Al<sub>3</sub>Ge<sub>2</sub> (P4/mbm) by GGA-PBE (remark: doubtful: the cell is unstable against strain in DFT) -> stiffness matrix element C11 33.02 GPa, stiffness matrix element C12 146.2 GPa, stiffness matrix element C13 24.70 GPa, stiffness matrix element C33 153.8 GPa, stiffness matrix element C44 8.68 GPa